{"formula": "AlLiO6Zr2", "sg": "P4/mmm, #123", "xc": "rigid-ion Morse (force field)", "lowest zone-centre optic mode frequency (negative when imaginary) [cm-1]": -280.2}
{"formula": "CoHfPZr", "sg": "P21/m, #11", "case": "-1.5% strain applied along the [100] axis", "xc": "PBE", "unit-cell parameter a [Å]": 5.151, "cell length b [Å]": 3.639, "c [Å]": 7.392, "ρ [g/cc]": 9.145, "mean NN distance [Å]": 2.484, "shortest Zr–neighbor distance in the first coordination shell [Å]": 2.658}
{"formula": "C2HfN2Ta3", "sg": "P3m1, #156", "xc": "LDA", "DOS within ~0.2 eV of EF [states/eV per atom]": 0.453}
{"formula": "AlGaN2", "sg": "P4/mmm, #123", "xc": "PBE", "mean atomic volume [Å^3/atom]": 9.2}